hexagonal LaCu₂Al [P6₃/mmc]
functional: r²SCAN
remark: metallic, and in good metals electrons carry most of the heat
κel at room temperature from the Wiedemann–Franz relation: 16 W/m-K
B/G ratio: 3.84
longitudinal sound velocity: 4.13 km s⁻¹
shear wave velocity: 1.82 km s⁻¹
mean acoustic wave velocity: 2.05 km s⁻¹
Debye characteristic temperature: 225 K
minimum lattice thermal conductivity: 0.59 W/m-K